DFT results

- Mg2MnSc3S8 (space group C2/m): r2SCAN band-gap shift per unit pressure -28.2 meV/GPa, theoretical dE_g/d ln V 2.08 eV, theoretical volume deformation potential of the minimum direct band gap 1.91 eV, d(log moment)/d(log volume) 0.31, B 73.7 GPa
- Hf2MnAu (space group P4/mmm): r2SCAN ρλ product along the least favorable axis 60.5 ×10⁻¹⁶ Ω m²
- ZrTa2 (space group Fd-3m): r2SCAN average volume of zirconium atoms by Bader partitioning 16.5 Å3, average volume of tantalum atoms by Bader partitioning 22.1 Å3
- C12H14N2O (space group P2_1): r2SCAN+rVV10 electron m* (∥ b) 2.1 m_e, electron effective mass along the a axis 4.1 m_e